First-principles data

HSE gives an O vacancy with added NH near the a-HfO$_2$/a-SiO$_2$ interface (0.3 Å into the amorphous HfO2 from interface 1) (remark: one site in one model) a M$_{tot}$ (spin) for charge state -1 of 1 μ_B and a Hirshfeld spin population of the most spin-polarized atom, Hf, charge state -1 of 0.32 μ_B. r²SCAN+rVV10 gives one H atom on a free-standing trigonal-prismatic (1H) WSe$_2$ monolayer with one missing Se in each face at the closest possible spacing (at the transition state for passing through) a total magnetic moment of 1 μ_B. HSE predicts that a regular Si atom (as a self-trapping site) near the interface of SiO2 on Si(110) (4.4 Å into the amorphous SiO2 from interface 1, at a site bonded to 4 O) (remark: one site in one model) has a M$_{tot}$ (spin) for charge state 0 of 0.00 μ_B. HSE predicts that a C dangling bond (backed by three C, a C on a Si site of the top layer) with added S near the interface of SiO2 on the polar faces of 4H-SiC (model 4) (1.1 Å into the 4H-SiC from interface 1, the Si face, (0001), of 4H-SiC against SiO2) (remark: one site in one model; its depth differs with its charge) has a M$_{tot}$ (spin) for charge state +1 of 2 μ_B, a nearest-neighbour distance of the S atom (S–C), q = +1 of 1.761 Å, an IAO atomic charge of S for the defect in charge state +1 of 0.61 e and a Hirshfeld spin population of the most spin-polarized atom, S, charge state +1 of 1.37 μ_B. HSE predicts that a Si dangling bond (backed by two Si and one O) with added Cl near the interface of SiO2 on Si0.75Ge0.25(001) strained to Si (0.8 Å into the Si0.75Ge0.25 from interface 2) (remark: one site in one model) has a M$_{tot}$ (spin) for charge state 0 of 0.00 μ_B, a nearest-neighbour distance of the Cl atom (Cl–Si), q = 0 of 2.044 Å and an IAO atomic charge of Cl for the defect in charge state 0 of -0.27 e. HSE predicts that a Ga vacancy near the GaN(0001)/HfO$_2$ interface (6.1 Å into the GaN from interface 1, the Ga face, (0001), of GaN against HfO2, at a site bonded to 4 N) (remark: one site in one model; the defect moves or rebonds away from this site) has a M$_{tot}$ (spin) for charge state +2 of 1 μ_B, a minimum N–N distance across the vacancy (q = +2) of 1.43 Å and a Hirshfeld spin population of the most spin-polarized atom, N, charge state +2 of 0.59 μ_B. HSE gives Y on W's site in free-standing monolayer 2H-WS2 (remark: the spin is unsure; such sites, shapes and spins missed their lab check) a N_↑ − N_↓ (q = +1) of 2 μ_B. HSE gives arsenic vacancy near the HfO$_2$/GaAs(110) interface (5.0 Å into the GaAs from interface 1, the upper (110) face of GaAs against HfO2, at a site bonded to 4 Ga) (remark: one site in one model) a M$_{tot}$ (spin) for charge state +1 of 0.00 μ_B and a minimum Ga–Ga distance across the vacancy (q = +1) of 2.87 Å. HSE predicts that Te-site Fe in free-standing 2H-MoTe$_2$ single layer (remark: may be a broken-symmetry spin state; such sites, shapes and spins missed their lab check) has a N_↑ − N_↓ (q = 0) of 4 μ_B. HSE gives a nitrogen dangling bond with two Si neighbours and one Ga neighbour plus an added F atom, near the interface of Si$_3$N$_4$ grown on the polar faces of Al$_{0.25}$Ga$_{0.75}$N (1.4 Å into the amorphous Si3N4 from interface 1, the metal face, (0001), of Al0.25Ga0.75N against Si3N4) (remark: one site in one model) a M$_{tot}$ (spin) for charge state 0 of 0.00 μ_B, a nearest-neighbour distance of the F atom (F–N), q = 0 of 1.434 Å and an IAO atomic charge of F for the defect in charge state 0 of -0.21 e. HSE gives Ga-on-Hf substitutional defect near the amorphous HfO$_2$/amorphous InGaZn$_4$O$_7$ heterointerface (1.0 Å into the amorphous HfO2 from interface 1, at a site bonded to 7 O) (remark: one site in one model) a M$_{tot}$ (spin) for charge state 0 of 1 μ_B, a nearest-neighbour distance of the Ga atom (Ga–O), q = 0 of 1.896 Å, an IAO atomic charge of Ga for the defect in charge state 0 of 1.02 e and a Hirshfeld spin population of the most spin-polarized atom, O, charge state 0 of 0.68 μ_B. HSE predicts that Ga substituting for Si near the Si$_3$N$_4$/GaN interfaces on both polar faces (4.0 Å into the amorphous Si3N4 from interface 1, the Ga face, (0001), of GaN against Si3N4, at a site bonded to 4 N) (remark: one site in one model) has a M$_{tot}$ (spin) for charge state -1 of 0.00 μ_B, a nearest-neighbour distance of the Ga atom (Ga–N), q = -1 of 1.832 Å and an IAO atomic charge of Ga for the defect in charge state -1 of 0.88 e. r²SCAN+rVV10 gives one H2 molecule on free-standing graphene with a four-atom hole (one C and its three neighbours) (at the transition state for passing through) (remark: the spin state depends on the k-mesh) a total magnetic moment of 1 μ_B. HSE gives In on Al's site near the interface of Al2O3 on As-terminated In0.5Ga0.5As(001) (5.1 Å into the amorphous Al2O3 from interface 1, the upper As-terminated (001) face of In0.5Ga0.5As against Al2O3, at a site bonded to 5 O) (remark: one site in one model) a M$_{tot}$ (spin) for charge state -2 of 0.00 μ_B, a nearest-neighbour distance of the In atom (In–O), q = -2 of 2.114 Å and an IAO atomic charge of In for the defect in charge state -2 of 0.72 e. HSE gives interstitial H near the interface of Al2O3 on As-terminated GaAs(001) (3.5 Å into the amorphous Al2O3 from interface 2, the lower As-terminated (001) face of GaAs against Al2O3, bonded to 1 O at charge +1, bonded to 1 Al at charge -1) (remark: one site in one model; its depth differs with its charge) a M$_{tot}$ (spin) for charge state -1 of 0.00 μ_B, a nearest-neighbour distance of the H atom (H–Al), q = -1 of 1.675 Å and an IAO atomic charge of H for the defect in charge state -1 of -0.28 e. HSE predicts that interstitial Na atom in the vicinity of the a-HfO$_2$/a-In$_3$GaZn$_2$O$_8$ interface (0.5 Å into the amorphous In3GaZn2O8 from interface 2, bonded to 5 O + 1 Zn at charge +1) (remark: one site in one model) has a M$_{tot}$ (spin) for charge state +1 of 0.00 μ_B, a nearest-neighbour distance of the Na atom (Na–O), q = +1 of 2.144 Å and an IAO atomic charge of Na for the defect in charge state +1 of 0.76 e. HSE06+D3(BJ) gives an O vacancy near the interface of amorphous HfO2 on monolayer WS2 (6.1 Å into the amorphous HfO2 from interface 2, at a site bonded to 3 Hf) (remark: one site in one model) a M$_{tot}$ (spin) for charge state +2 of 0.00 μ_B and a minimum Hf–Hf distance across the vacancy (q = +2) of 3.85 Å. HSE predicts that an O vacancy with added 2 F near the interface of SiO2 on relaxed Si0.5Ge0.5(001) (0.0 Å into the amorphous SiO2 from interface 1) (remark: one site in one model) has a M$_{tot}$ (spin) for charge state 0 of 0.00 μ_B. HSE06+D3(BJ) predicts that a Se vacancy with added F near the interface of amorphous Al$_2$O$_3$ on monolayer WSe$_2$ (1.6 Å into the monolayer WSe2 from interface 1) (remark: one site in one model) has a M$_{tot}$ (spin) for charge state -1 of 0.00 μ_B, a nearest-neighbour distance of the F atom (F–Al), q = -1 of 1.666 Å and an IAO atomic charge of F for the defect in charge state -1 of -0.60 e. HSE gives interstitial H near the interfaces of the Hf$_{0.5}$Zr$_{0.5}$O$_2$/SiO$_2$/Si(001) structure (1.3 Å into the amorphous SiO2 from interface 1, the upper (001) face of Si against SiO2, bonded to 1 Si at charge +1, bonded to 1 Si at charge -1) (remark: one site in one model; its rebonding leaves an atom further out short of a bond) a M$_{tot}$ (spin) for charge state 0 of 1 μ_B, a nearest-neighbour distance of the H atom (H–Si), q = 0 of 1.477 Å, an IAO atomic charge of H for the defect in charge state 0 of -0.16 e and a Hirshfeld spin population of the most spin-polarized atom, Si, charge state 0 of 0.48 μ_B. HSE06-D3(BJ) on r²SCAN+rVV10 geometries gives F/1H-WS$_2$ (one F atom, free-standing monolayer, one top-side V_S) (where it lands from above) a total magnetic moment of 1 μ_B and a calculated zone-center energy gap in a periodic sheet of 80 atoms of 1.50 eV. rev-vdW-DF2 on r²SCAN+rVV10 geometries predicts that one phosphorus atom on free-standing monolayer hexagonal BN with a B monovacancy whose 3 surrounding atoms are replaced by O (at the transition state for passing through) (remark: bonds of the sheet break open) has a total magnetic moment of 1 μ_B. HSE gives a near-interface N–H complex (N on the Si site) in Si$_4$O$_5$N$_2$/Si(001) (2.1 Å into the Si from interface 1) (remark: one site in one model; the passivant doesn't stay bonded at the defect) a M$_{tot}$ (spin) for charge state 0 of 0.00 μ_B. HSE predicts that a silicon vacancy close to the Si(001)/Si$_2$N$_2$O interface (7.8 Å into the Si from interface 1, at a site bonded to 4 Si) (remark: one site in one model) has a M$_{tot}$ (spin) for charge state -1 of 1 μ_B, a minimum Si–Si distance across the vacancy (q = -1) of 2.69 Å and a Hirshfeld spin population of the most spin-polarized atom, Si, charge state -1 of 0.46 μ_B. rev-vdW-DF2 on r²SCAN+rVV10 geometries predicts that one Cl atom on suspended monolayer h-BN containing a six-atom single-ring pore edged by 6 atoms, each terminated with one H (at the transition state for passing through) has a total magnetic moment of 1 μ_B. HSE gives a single C-for-S substitution in a freestanding 2H-MoS$_2$ monolayer strained in plane to ε$_{xx}$ = ε$_{yy}$ = −2% (remark: such sites, shapes and spins missed their lab check) a N_↑ − N_↓ (q = -2) of 0.0 μ_B, a shortest C–Mo bond length, charge state -2 of 2.00 Å and a Bader charge on C (q = -2) of -1.00 e. HSE gives interstitial O atom in the vicinity of the a-HfO$_2$/a-InGaZnO$_4$ interface (6.9 Å into the amorphous InGaZnO4 from interface 2, bonded to 1 In + 1 O + 1 Zn at charge 0, bonded to 1 Ga + 3 Zn at charge -2) (remark: one site in one model) a M$_{tot}$ (spin) for charge state -1 of 1 μ_B, a nearest-neighbour distance of the O atom (O–Zn), q = -1 of 1.875 Å, an IAO atomic charge of O for the defect in charge state -1 of -1.00 e and a Hirshfeld spin population of the most spin-polarized atom, O, charge state -1 of 0.67 μ_B. HSE gives tungsten on gallium's site with extra hydrogen near the interface of amorphous SiO$_2$ on amorphous InGaZnO$_4$, model 2 (1.8 Å into the amorphous InGaZnO4 from interface 1) (remark: one site in one model; the passivant doesn't stay bonded at the defect) a M$_{tot}$ (spin) for charge state +3 of 1 μ_B and a Hirshfeld spin population of the most spin-polarized atom, In, charge state +3 of 0.42 μ_B. HSE gives N on O's site near the interface of amorphous HfO2 on amorphous InGa3Zn2O8 (5.5 Å into the amorphous HfO2 from interface 1, at a site bonded to 4 Hf) (remark: one site in one model) a M$_{tot}$ (spin) for charge state +3 of 2 μ_B, a nearest-neighbour distance of the N atom (N–O), q = +3 of 1.248 Å, an IAO atomic charge of N for the defect in charge state +3 of -0.09 e and a Hirshfeld spin population of the most spin-polarized atom, N, charge state +3 of 1.17 μ_B. HSE gives an O vacancy with 2 N in place of 2 O beside it near the interface of amorphous Al2O3 on amorphous InGaZnO4 (2.4 Å into the amorphous InGaZnO4 from interface 1) (remark: one site in one model; involves a charge at which two N have bonded as N2 or its anion; the defect moves or rebonds away from this site) a M$_{tot}$ (spin) for charge state +5 of 1 μ_B and a Hirshfeld spin population of the most spin-polarized atom, N, charge state +5 of 0.48 μ_B. HSE predicts that a Ge dangling bond (backed by three O) with added F near the interface of GeO2 on Ge(001) (3.6 Å into the amorphous GeO2 from interface 2) (remark: one site in one model) has a M$_{tot}$ (spin) for charge state 0 of 0.00 μ_B, a nearest-neighbour distance of the F atom (F–Ge), q = 0 of 1.708 Å and an IAO atomic charge of F for the defect in charge state 0 of -0.52 e. HSE06+D3(BJ) gives an S vacancy with added Cl near the interface of amorphous SiO2 on monolayer MoS2 (1.5 Å into the monolayer MoS2 from interface 1) (remark: one site in one model) a M$_{tot}$ (spin) for charge state +1 of 0.00 μ_B, a nearest-neighbour distance of the Cl atom (Cl–Mo), q = +1 of 2.454 Å and an IAO atomic charge of Cl for the defect in charge state +1 of -0.07 e.